DFT results

STeW (P-3m1, trigonal), ordering with P-3m1 symmetry, 15% of pairs unlike by hybrid DFT (HSE06) (remark: doubtful: it includes the strain energy of another functional's geometry) → energy relative to the P-3m1 ordering with 10% unlike pairs 9.540 meV atom⁻¹